formula; space group; theory; result
Ni(OH)2; Pmn2_1; DFT-r2SCAN; lead of parallel spins over the best other order -40 meV per magnetic atom
AgCuI2; I-42d; DFT-HSE06; theoretical band gap 2.43 eV
ZnP2O6; C2; DFT-r2SCAN; net moment 0.00 μB per atom
Ca5Co3O8; F222; r²SCAN+U; theoretical band gap 3.00 eV